Ba3Hf2O7 (I4/mmm); a fit to the RPA's screening (on r2SCAN's bands); inverse screening length 1.40 Å⁻¹